First-principles data

With r²SCAN+D3(BJ)-ATM, we obtain for Ga₂AlLi₃S₆ [C2] (remark: doubtful: it includes the strain energy of another functional's geometry) an energy of mixing from LiAlS2 and LiGaS2 in the P-4m2 structure of 1.596 meV/atom.